Simulation summary

According to revTPSS, Na₂Be₄(B₂O₅)(BO₃)₂ (P1, triclinic) has a calculated least direct gap of 5.21 eV.
According to B3LYP, Cs2Ba3(P2O7)2 (P212121) has a calculated least direct gap of 6.63 eV.